Computed values

## Pd₃P₂S₈ (space group No. 164), +3% uniaxial deformation along [11̄00]
LDA results
harmonic average of the effective mass of holes over crystal directions: 1.238 m_0

## chalcopyrite MgSiN2 (space group I-42d), -0.5% uniaxial strain along [001]
revPBE results
remark: doubtful: the differences between the cells may be largely numerical noise or rounding
harmonic average of the effective mass of holes over crystal directions: 1.443 m_0

## PbCdSTe (space group No. 160)
revPBE+U results
harmonic average of the effective mass of holes over crystal directions: 0.459 m_0

## Li₄AgF₅ (space group No. 12), biaxially strained by -0.75% in the (001) plane
PBE results
remark: doubtful
harmonic average of the effective mass of holes over crystal directions: 8.359 m_0

## Hf₂ZrTiO₈ (space group No. 111)
r²SCAN results
remark: doubtful
harmonic average of the effective mass of holes over crystal directions: 2.381 m_0

## jadeite (NaAlSi2O6) (space group C2/c), +1.5% biaxial strain in the (001) plane, other dimensions held
PBE results
harmonic average of the effective mass of holes over crystal directions: 2.614 m_0
energy difference ΔE with respect to the unstrained lattice: 3.664 meV per atom
half-trace of the in-plane stress tensor (compression negative): 3.986 GPa

## Zn₃S₂Se (space group No. 8), -1.6% uniaxial deformation along [100]
PBEsol results
harmonic average of the effective mass of holes over crystal directions: 0.360 m_0
energy difference ΔE with respect to the unstrained lattice: 1.530 meV per atom
longitudinal stress in uniaxial tension (+) or compression (−): -1.435 GPa

## Al3PAs2 (space group P3m1)
PW91 results
harmonic average of the effective mass of holes over crystal directions: 0.275 m_0

## YSc2AlN4 (space group Cm), +1.5% biaxial strain in the (100) plane, other dimensions held
LDA results
harmonic average of the effective mass of holes over crystal directions: 0.449 m_0

## MgZn₂O₃ (space group No. 44)
mBJ results
remark: doubtful
harmonic average of the effective mass of holes over crystal directions: 1.221 m_0

## ordered In₀.₅Ga₀.₅Se (space group No. 187), biaxially strained by -1.6% in the (0001) plane
PBEsol+D3(BJ) results
harmonic average of the effective mass of holes over crystal directions: 0.258 m_0

## KCuTiN2 (space group P-4m2)
LDA (VWN) results
harmonic average of the effective mass of holes over crystal directions: 1.447 m_0